Calculated properties

Crystal & Space group & Case & Method & ⟨d$_{NN}$⟩ [Å] & Film thickness t from the outermost nuclear positions [Å] & min. internuclear distance [Å] \\
\hline
MgBeCd$_2$Te$_4$ & Cm, no. 8 & (010) slab, film 6.6 angstroms in thickness & HSE06 & 2.593 & 5.021 & 2.376 \\
Sc4RhAu2Ag & R-3m & (10-10) surface, 6.8 Å film & r2SCAN & 2.717 & 5.488 & 2.559 \\
Pt3Cu2 & R-3m & (0001) surface, 10.8 Å film & r2SCAN & 2.634 & 8.473 & 2.631 \\
VRh$_2$Ga & P4/mmm, no. 123 & (110) slab, film 3.9 angstroms in thickness & r2SCAN & 2.478 & 2.267 & 2.432 \\
disodium cyanamide & C2/m, no. 12 & (010) slab, film 19.8 angstroms in thickness & HSE06 & 1.695 & 17.49 & 1.229 \\
LaRuCoB$_2$ & I-4m2, no. 119 & (100) slab, film 7.5 angstroms in thickness & r2SCAN & 2.147 & 5.819 & 1.911 \\
Ni$_4$InSn$_6$ & I-42m, no. 121 & (100) slab, film 10.1 angstroms in thickness & r2SCAN & 2.543 & 9.015 & 2.346 \\
Sr$_2$AsI & R-3m, no. 166 & (11-20) slab, film 13.7 angstroms in thickness & HSE06 & 3.121 & 11.49 & 2.953 \\